First-principles data

revPBE run on MnFePtNi9 [P4mm], +2% biaxial strain in the (110) plane finished: density of electronic states g(E) within roughly 0.4 eV on either side of the Fermi level = 1.125 states/eV per atom, electron spin polarization in an energy window around E_F = -44.58 %, maximum local spin moment = 3.346 μB
PBE+D3(BJ) run on HgSiSb2 [R3m], on the lattice of PbSiSb2 finished: density of electronic states g(E) within roughly 0.2 eV on either side of the Fermi level = 0.792 states/eV per atom, average v_F = 3.769 10⁵ m/s